Simulation summary

1. HfNbTi₂O₈ [Cmm2, #35]: SevenNet-0 (machine-learned potential) modulus of rigidity (Hill average) 80.45 GPa, E_Hill 212.8 GPa, Poisson's ratio νH in the Hill approximation 0.322, speed of sound (longitudinal, polycrystalline) 7.219 km s⁻¹, transverse wave speed cT in a polycrystalline solid 3.696 km s⁻¹, Debye characteristic temperature from elastic data 544.0 K